DFT results

1. Ca2Ag2In (P4/mbm): r²SCAN field gradient Vzz (In) 9.58 ×10²¹ V/m², field gradient's asymmetry (In) 0.00, quadrupole coupling size (In) 179 MHz, highest NQR line (In) 29.8 MHz